monoclinic zirconium(IV) oxide, germanium-nitrogen pair (Ge<sub>Zr</sub>–N<sub>O</sub>), most stable geometry for each charge state by DFT-HSE06 (remark: not checked against measurements) → lowest eigenvalue of the elastic dipole tensor in charge state -1, with the Fermi level at the VBM (positive for lattice expansion) -11.9 eV, median eigenvalue of P<sub>ij</sub> for q = -1 and E<sub>F</sub> = E<sub>v</sub> (positive = lattice expansion) 1.1 eV, largest elastic dipole eigenvalue at charge -1, Fermi energy at the valence-band maximum (positive if the lattice expands) 7.6 eV
4H-carborundum, carbon-nitrogen pair (C<sub>Si</sub>–N<sub>C</sub>), most stable geometry for each charge state by DD-r2SCAN (remark: not checked against measurements) → lowest eigenvalue of the elastic dipole tensor in charge state -1, with the Fermi level at the VBM (positive for lattice expansion) -18.9 eV, median eigenvalue of P<sub>ij</sub> for q = -1 and E<sub>F</sub> = E<sub>v</sub> (positive = lattice expansion) -16.5 eV, largest elastic dipole eigenvalue at charge -1, Fermi energy at the valence-band maximum (positive if the lattice expands) 4.8 eV
m-hafnium(IV) oxide, magnesium-scandium pair (Mg<sub>Hf</sub>–Sc<sub>Hf</sub>), most stable geometry for each charge state by DFT-HSE06 (remark: the supercell may bias an open shell's anisotropy; not checked against measurements) → minimum principal component of the elastic dipole tensor for q = 0 (positive = expansive) -4.0 eV, intermediate principal elastic dipole component, charge 0 (sign convention: positive = expansive) -0.9 eV, elastic dipole tensor, max. principal value (q = 0, > 0 for expansion) 5.5 eV
cassiterite (tin(IV) oxide), osmium incorporated on the tin sublattice, most stable geometry for each charge state by DFT-HSE06 (remark: not checked against measurements) → lowest eigenvalue of the elastic dipole tensor in charge state +2, with the Fermi level at the VBM (positive for lattice expansion) -7.8 eV, median eigenvalue of P<sub>ij</sub> for q = +2 and E<sub>F</sub> = E<sub>v</sub> (positive = lattice expansion) -7.6 eV, largest elastic dipole eigenvalue at charge +2, Fermi energy at the valence-band maximum (positive if the lattice expands) -1.3 eV
zircon-type ZrSiO<sub>4</sub>, nitrogen-nitrogen pair (N<sub>O</sub>–N<sub>O</sub>), most stable geometry for each charge state by DFT-r2SCAN (remark: the pair may not be bound; not checked against measurements) → lowest eigenvalue of the elastic dipole tensor in charge state -2, with the Fermi level at the VBM (positive for lattice expansion) 8.8 eV, median eigenvalue of P<sub>ij</sub> for q = -2 and E<sub>F</sub> = E<sub>v</sub> (positive = lattice expansion) 9.5 eV, largest elastic dipole eigenvalue at charge -2, Fermi energy at the valence-band maximum (positive if the lattice expands) 15.6 eV
beta-gallium sesquioxide, calcium-magnesium pair (Ca<sub>Ga</sub>–Mg<sub>Ga</sub>), most stable geometry for each charge state by DD-r2SCAN (remark: not checked against measurements) → minimum principal component of the elastic dipole tensor for q = 0 (positive = expansive) 6.9 eV, intermediate principal elastic dipole component, charge 0 (sign convention: positive = expansive) 22.3 eV, elastic dipole tensor, max. principal value (q = 0, > 0 for expansion) 26.5 eV
w-aluminium nitride, magnesium-magnesium pair (Mg<sub>Al</sub>–Mg<sub>Al</sub>), most stable geometry for each charge state by DFT-HSE06 (remark: not checked against measurements) → lowest eigenvalue of the elastic dipole tensor in charge state +1, with the Fermi level at the VBM (positive for lattice expansion) 10.3 eV, median eigenvalue of P<sub>ij</sub> for q = +1 and E<sub>F</sub> = E<sub>v</sub> (positive = lattice expansion) 14.7 eV, largest elastic dipole eigenvalue at charge +1, Fermi energy at the valence-band maximum (positive if the lattice expands) 19.0 eV
zinc-blende GaP in F-43m, Sn on Ga's site next to a vacancy of Ga, in the lowest form on its migration path by DFT-HSE06 (remark: a rival form or path lies close; not checked against measurements) → lowest eigenvalue of the elastic dipole tensor in charge state -2, with the Fermi level at the VBM (positive for lattice expansion) -3.2 eV, median eigenvalue of P<sub>ij</sub> for q = -2 and E<sub>F</sub> = E<sub>v</sub> (positive = lattice expansion) -2.3 eV, largest elastic dipole eigenvalue at charge -2, Fermi energy at the valence-band maximum (positive if the lattice expands) -1.8 eV
germanium-I, substitutional molybdenum impurity, most stable geometry for each charge state by DD-r2SCAN (remark: the spin is unsure) → lowest eigenvalue of the elastic dipole tensor in charge state -1, with the Fermi level at the VBM (positive for lattice expansion) 1.4 eV, median eigenvalue of P<sub>ij</sub> for q = -1 and E<sub>F</sub> = E<sub>v</sub> (positive = lattice expansion) 1.4 eV, largest elastic dipole eigenvalue at charge -1, Fermi energy at the valence-band maximum (positive if the lattice expands) 3.1 eV
Nb in Im-3m, Sn on Nb's site next to a vacancy of Nb, in the lowest form on its migration path by RPBE (remark: a rival form or path lies close; the same calculation in PBEsol missed its lab check) → minimum principal component of the elastic dipole tensor (positive = expansive) -6.7 eV, intermediate eigenvalue of the elastic dipole tensor (positive for lattice expansion) -3.7 eV, largest principal value of the elastic dipole tensor (positive for lattice expansion) -3.7 eV
wurtzite gallium mononitride, calcium-phosphorus pair (Ca<sub>Ga</sub>–P<sub>N</sub>), most stable geometry for each charge state by DD-r2SCAN (remark: not checked against measurements) → lowest eigenvalue of the elastic dipole tensor in charge state +1, with the Fermi level at the VBM (positive for lattice expansion) 20.6 eV, median eigenvalue of P<sub>ij</sub> for q = +1 and E<sub>F</sub> = E<sub>v</sub> (positive = lattice expansion) 32.2 eV, largest elastic dipole eigenvalue at charge +1, Fermi energy at the valence-band maximum (positive if the lattice expands) 40.2 eV
wurtzite zinc monoxide, lithium-lithium pair (Li<sub>Zn</sub>–Li<sub>Zn</sub>), most stable geometry for each charge state by DD-r2SCAN (remark: not checked against measurements) → lowest eigenvalue of the elastic dipole tensor in charge state -1, with the Fermi level at the VBM (positive for lattice expansion) -3.4 eV, median eigenvalue of P<sub>ij</sub> for q = -1 and E<sub>F</sub> = E<sub>v</sub> (positive = lattice expansion) -3.2 eV, largest elastic dipole eigenvalue at charge -1, Fermi energy at the valence-band maximum (positive if the lattice expands) -2.5 eV